First-principles data

Formula & Symmetry & Functional & Screening wave vector [Å⁻¹] \\
\hline
hexagonal LuBO3 & P63/m & a fit to the RPA's screening (on r2SCAN's bands) & 1.50 \\